1. otherwise clean Si(001)-2×1, band of the Ge-H stretch of GeH bonded to three Si (one mode per cell) at the reacting site before the step Cl* + H* → HCl(g) (at neighbouring atoms of two dimers in one row (Si-Cl and Ge-H)), 2.4 nm² cell: r2SCAN+rVV10 (remark: not checked against measurements; this method's intensities are noisy on Si and Ge, and weak ones by twofold or more) infrared band strength per cell for out-of-plane polarisation 17 km/mol
2. amorphous SiO2 with 4.1 OH per nm², band of the rock of CH3 bonded to Si (the highest in wavenumber of 3 such; 2 modes per cell) at the reacting site after the step O-H* + SiMe3Cl → O-SiMe2Cl* + CH4, 1.5 nm² cell: PBEsol (remark: not checked against measurements; one small patch, and a learned potential made the glass; the product may have lower forms; rough, from few k-points) IR intensity per cell summed over both in-plane directions 200 km/mol
3. hydroxylated α-Al2O3(0001) surface with 15.3 bridging OH groups per nm², band of the O-H stretch of OH bonded to two Al (the lower in wavenumber of 2 such; one mode per cell) at the reacting site before the step O-H* + O-HfCl3* → (O)2HfCl2* + HCl (earlier: HfCl4 binds at O-H and loses Cl as HCl), 1.4 nm² per periodic cell: PBEsol (remark: not checked against measurements; rough, from few k-points) IR intensity per cell summed over both in-plane directions 28 km/mol
4. (0001) surface of β-Si3N4 bearing 6.0 NH2 and 6.0 NH per square nanometer, band of the antisymmetric Si-N stretch of NH bonded to two Si (one mode per cell) at the reacting site before the step N-H* + Hf(NMe2)4 → N-Hf(NMe2)3* + HNMe2, 1.5 nm² per periodic cell: r2SCAN+rVV10 (remark: not checked against measurements; less sure, as it couples to atoms that were held) infrared band strength per cell for out-of-plane polarisation 2.5 km/mol